Calculated properties

compound	space group	theory	remark	formation energy referenced to the P4/mmm phases of Rb2KTeH and Rb2AgTeH [meV per atom]
Rb4KAgTe2H2	I4/mmm	LDA	doubtful: the cell and its end members may not have kept one structure	-32.30